First-principles data

## α-GaN, calcium–silicon complex (Ca_{Ga}–Si_{Ga}), charge +1, spin 1/2, about C1 symmetry, nucleus: Ga with 4 N at 1.92 to 1.98 Å, 1.98 Å from the atom with the most spin
HSE06 results
remark: the isotropic part lacks core polarization
⁶⁹Ga isotropic hyperfine coupling: -82.0 MHz
anisotropic part (A∥ − a_iso)/2 of the ⁶⁹Ga hyperfine interaction: -2.04 MHz